Simulation summary

Task: estimate the transition-state theory on r2SCAN+rVV10 (no better than guessing on published processes) result for the initial uptake of HfCl4 after the inhibitor 3-hexyne (100 Pa; a full layer wherever it stays) on OH-terminated amorphous MoO3 (4.1 groups/nm², a model for natively oxidized Mo) relative to OH-terminated amorphous SiO2 (4.1 groups/nm²) (precursor supplied at 10 Pa) (remark: this method missed its lab check on sticking probabilities; first steps on ideal surfaces, not a film's selectivity; one patch of a glass that a learned potential made; the slab has a lower form; this approach missed its lab check on selectivity; uptake on oxidised Mo is rough).
Answer: log10 of the uptake rate on oxidised Mo over that on SiO2 (150 °C) 0.0, log10 of the uptake rate on oxidised Mo over that on SiO2 (250 °C) -0.3 and log10 of the uptake rate on oxidised Mo over that on SiO2 (350 °C) -0.7